An O atom (bonded to 3 In and 1 Ga; 2.46 Å from the defect) at an O vacancy holding one H (charge -1; as H on metal; the missing O was bonded to 1 In and 2 Ga; nearest metals Ga at 1.6 Å, Ga at 1.6 Å, In at 2.3 Å, In at 3.4 Å and Ga at 3.6 Å) in amorphous In-Ga oxide (In:Ga = 1:1) was studied in DFT-r2SCAN (remark: such values missed their lab check; a learned potential made the glass; metals trap two of the electrons, and in HSE06 such forms are almost never as stable as charge +1), where its ¹⁷O NMR quadrupolar coupling parameter C_Q equals -3.04 MHz and its ηQ equals 0.80.
Within r²SCAN ΔSCF on r²SCAN+rVV10 geometries, a surface W atom (bonded to 10 W, and to O of the adsorbate; level with the adsorbate-free surface's top heavy atom; one of 3 alike) beside intact adsorbed OH on uncovered (110) face of tungsten (coverage = 0.88/nm2) (remark: its lab check passed, but had no case like this) is found to have a W 4f7/2 core-level binding energy relative to EF (calibrated against one experimental peak) of 31.36 eV, a W 4f7/2 core-level shift with respect to the substrate line of -0.03 eV, a W 4f7/2 core-level shift excluding final-state screening, relative to the same line of the substrate of 0.17 eV and a W 4f7/2 final-state shift vs. the substrate line of -0.20 eV.
Within DFT-HSE06, the point defect Er_Al in normal spinel magnesium aluminum oxide (remark: this charge state isn't settled) is found to have a minimum Er–O interatomic distance in charge state 0 of 2.17 Å and a Δr(Er) from the lattice site, q = 0 of 0.00 Å.
Within DFT-r2SCAN, an O atom (bonded to 1 In and 3 Zn; 2.82 Å from the defect) at an O vacancy (charge 0; the missing O was bonded to 2 In and 2 Zn; nearest metals In at 1.5 Å, In at 2.0 Å, Zn at 2.5 Å, Zn at 2.9 Å and Zn at 3.0 Å) in amorphous In-Zn-O with In:Zn = 1:3 (remark: not checked against measurements; a learned potential made the glass; includes a lasting rearrangement of the glass; with the core hole its sign may differ) is found to have an initial-state O 1s core-level binding energy shift relative to the O average in the defect-free film of 0.04 eV and an O 1s binding energy shift without final-state effects, relative to the same atom in the absence of the defect of 0.26 eV.
A Cl atom (in Cl5W; bonded to W; Cl-W 2.27 Å; one of 2 alike) of reacted WCl6 (split into Cl5W (on Co and Si) and Cl (on Si)) on adsorbate-free CoSi2(111) cut to expose an intact Si-Co-Si sandwich layer (coverage = 0.91/nm2) was studied in r²SCAN on r²SCAN+rVV10 geometries (remark: other products may be lower), where its ground-state QTAIM charge of Cl equals -0.47 e, its Bader atomic charge q(Cl) in the core-hole final state, hole charge counted equals 0.01 e and its core-hole-induced increase in the adsorbate's Bader electron count (overestimates CT) equals 0.81.
Within DFT-HSE06, the Al_Si–Al_Si pair in beta-trisilicon tetranitride in P6_3/m (charge -1, spin 1/2, about Cs symmetry, nucleus: N with 1 Si at 1.73 Å and 2 Al at 1.87 Å, with the most spin) is found to have a nitrogen-14 hyperfine interaction tensor eigenvalue closest to zero of -13.4 MHz, a nitrogen-14 hyperfine interaction tensor eigenvalue with the middle absolute value of -13.6 MHz, a largest-magnitude principal value of the ¹⁴N hyperfine tensor of 96.1 MHz and a part of the ¹⁴N hyperfine constant a_iso due to core-electron spin polarization of -36.1 MHz.
Within DFT-r2SCAN, B bound to the N vacancy in Nb4N3 (niobium nitride) in I4/mmm (lowest in energy of the symmetry-distinct N sites, B–Nb coordination number 6) (remark: not checked against measurements; includes the vacancy's move to another kind of site; a site further from the vacancy may bind it more) is found to have a ZPE-uncorrected E_bind(B_i–vacancy) with attraction taken as positive of 0.01 eV and an interstitial B–vacancy binding energy including zero-point energy (positive = attractive) of 0.01 eV.
Within r²SCAN with HSE06 band edges, the point defect Hf_Ga in Ga7AlAs8 (gallium aluminum arsenide) in F-43m (ordered alloy, 24g site, 4 As nearest neighbours at a mean 2.46 Å, under the growth conditions most favourable to the defect, Δμ_Hf = -1.46 eV, Δμ_Ga = -0.06 eV) (remark: not checked against measurements) is found to have a formation energy at the VBM for charge state +1 of 1.22 eV, a formation energy at the VBM for charge state 0 of 2.51 eV, a formation energy at the VBM for charge state -1 of 4.32 eV and a formation energy with the Fermi level at midgap of 1.96 eV.
Within harmonic transition-state theory on rev-vdW-DF2, the reaction Ru(cymene)(tmm)* → Ru(cymene)* + tmm* on Ru(0001) precovered with 1.9 tmm per nm² (1.59 nm² cell, cymene: p-cymene, tmm: trimethylenemethane) (remark: this method missed its lab check on clean surfaces' barriers; only an estimate, as no saddle converged; may be too fast, as any rise to the separated fragments isn't counted) is found to have a base-10 logarithm of the forward reaction rate constant in s⁻¹ at 200 °C of -4.8, a base-10 logarithm of the forward reaction rate constant in s⁻¹ at 300 °C of -1.6, a base-10 logarithm of the forward reaction rate constant in s⁻¹ at 400 °C of 0.7 and a common logarithm of the reaction probability per surface collision from the gas phase at 300 °C, layer blocking not included of -11.3.
Within PBEsol ΔSCF on r²SCAN+rVV10 geometries, a surface O atom (bonded to Sn, and to Ti of the adsorbate; level with the adsorbate-free surface's top heavy atom) beside the adsorbed product of the step O-H* + TiCl4 → O-TiCl3* + HCl on hydroxylated rutile SnO2(110) with surface densities of 4.7 terminal and 4.7 bridging OH per nm² (coverage = 0.78/nm2) (remark: its lab check passed, but had no case like this; the product may have lower forms) is found to have a binding energy Eb of the oxygen 1s level with respect to the vacuum level of the surface without adsorbates (calibrated to one measured line) of 535.64 eV and an O 1s core-level shift with respect to the substrate line of -0.30 eV.
The band of the bend of OH bonded to Ga (the higher in wavenumber of 2 such; one mode per cell) at the reacting site before the step O-H* + SiMe3(NMe2) → O-SiMe3* + HNMe2 on amorphous InGaZnO4 surface with 6.9 OH groups per nm² (cell covering 1.2 square nanometres) was studied in rev-vdW-DF2 (remark: not checked against measurements; one small patch, and a learned potential made the glass), where its infrared intensity I⊥ (per cell, field perpendicular to the surface plane) equals 13 km/mol.
Within rev-vdW-DF2 on r²SCAN+rVV10 geometries, the reaction Si-O + HF → Si-F + H-O of one molecule with one Si-O bond in amorphous Na2Si2O5 (at one 1.67 Å bond picked as typical, with the attacked Si bonded to 4 O, and the leaving O to 2 Si at an angle of 128° to the bond) (remark: barely checked against measurements; a learned potential made the glass; other bonds change too; probably about 0.2 eV too low, to judge by coupled cluster on molecules; the search is unsure in glasses with a metal; the highest of 2 saddles; includes the molecule's move from another atom, where it may react more easily) is found to have an energy barrier relative to the most stable pre-reaction complex at the bond of 1.65 eV.
Within r²SCAN+rVV10, one CH4 molecule in amorphous Si46N32C26H28 (SiCN:H, [H] = 21 at.%) (at one cell's bottleneck, in a ring of 9 Si, 4 C and 5 N atoms, centred 1.18 Å from the nearest atom of the undisturbed glass, closest contact H to H 1.65 Å, at the transition state) (remark: the glass is a bond-switching model; for the intact gas, which may also react with the glass) is found to have a sum of the net Bader charges of the molecule's atoms of -0.01 e, a greatest distance between bonded atoms of the molecule of 1.088 Å, a maximum atomic displacement of the glass of 1.26 Å and a strain energy of the glass network of 1.36 eV.
A Ga atom (neighbours O at 1.85, 1.87, 1.91 and 2.20 Å; nearest metal Ga at 2.82 Å; 4.17 Å from the defect) at an O vacancy holding one H (charge 0; as H on metal; the missing O was bonded to 2 Ga and 1 Zn; nearest metals Ga at 1.6 Å, Zn at 1.8 Å, Ga at 3.0 Å, Zn at 3.3 Å and Ga at 3.4 Å) in amorphous Ga-Zn-O with Ga:Zn = 2:1 was studied in LAK on r²SCAN geometries (remark: a learned potential made the glass; this form is never the stable one in HSE06), where its l = 0 component of the spin population in the atom's PAW augmentation sphere equals 0.041 electrons, its spin-up minus spin-down p occupancy of the atom's PAW sphere equals 0.048 electrons and its nd↑ − nd↓ in the atom's PAW sphere equals 0.013 electrons.
Within optB88-vdW//rev-vdW-DF2, Al(N(CH3)2)2(Me-amd) adsorbed on Al/Ru-terminated RuAl(110) (Me-amd: N,N'-dimethylacetamidinate) (remark: the same calculation in rev-vdW-DF2 missed its lab check on binding energies) is found to have a free energy of adsorption with harmonic vibrational contributions at 200 °C and 10 Pa of -0.81 eV, a free energy of adsorption with harmonic vibrational contributions at 300 °C and 10 Pa of -0.42 eV and a free energy of adsorption with harmonic vibrational contributions at 400 °C and 10 Pa of -0.03 eV.
a Ga vacancy near the interface of SiO2 on the polar faces of GaN (3.9 Å into the GaN from interface 2, the N face, (000-1), of GaN against SiO2, at a site bonded to 4 N) was studied in DFT-HSE06 (remark: one site in one model; this method missed its lab check), where its (0/-1) charge transition level above the VBM of GaN equals 1.31 eV, its Ec − E(0/-1), GaN equals 1.90 eV, its E(0/-1) − EV, with EV of amorphous SiO2 equals 2.37 eV, its Ec − E(0/-1), amorphous SiO2 equals 5.10 eV, its (-1/-2) charge transition level above the VBM of GaN equals 1.77 eV and its Ec − E(-1/-2), GaN equals 1.44 eV.